First-principles data

Crystal, Space group, Case, Method, Result
PdPtHg2, Cmcm, -, r²SCAN, cell volume per atom 18.4 A^3/atom
CuHgPS4, Pna21, (310) surface, r²SCAN, surface energy σ 0.14 J m⁻²
chalcopyrite magnesium silicon arsenide, -, -, "r2SCAN, quasi-harmonic to first order", "αV/3 at 300 K (r2SCAN) 5.0 ppm/K; mean linear CTE (300–1000 K, r2SCAN) 5.8 ppm/K; average Grüneisen parameter at 300 K (r2SCAN) 0.61; thermal pressure coefficient αK_T at 300 K calculated with r²SCAN 0.95 MPa/K; αa (300 K, r2SCAN) 8.9 ppm/K; axial thermal expansivity along b at T = 300 K from r²SCAN 8.9 ppm/K"
Sc₃In₃Se₄S₂, "P3̄m1, no. 164", -, r2SCAN+rVV10, calculated density 4.94 g/cm3; energy above the lowest-energy combination of other phases 57 meV per atom; cohesive energy Ec 4.54 eV per atom
PdIn₁₆Ge₇S₃₂, "C2/m, no. 12", -, r2SCANh, formation enthalpy -0.56 eV per atom
CsSrRu2Rh2Ge2As2, P-4m2, -, r²SCAN, magnetic moment per atom 0.00 μB per atom
La₃Bi₂Ga₃O₁₂, "Ia3̄d, no. 230", -, r²SCAN, magnetic moment per atom 0.00 μB per atom
Zn₂I₂BrCl, "Cmc2₁, no. 36", Cr_Zn, the study of a defect in HSE06 (with r2SCAN+rVV10's lattice and size correction), "HSE06 defect acceptor level above the VBM 2.33 eV; HSE06 trap depth of the deepest defect level, relative to the nearest band edge 0.79 eV"